DFT results

Within PW6B95-D3(BJ)//ωB97X-D3(BJ) (ωB97X-V for some structures), the gas-phase oxidative addition Ru(cymene) + CH3OH → RuH(cymene)(CH3O) (cymene: p-cymene) (remark: the same calculation in ωB97M-V missed its lab check on transition metals' reaction enthalpies) is found to have a reaction enthalpy at 298 K of -156.9 kJ/mol.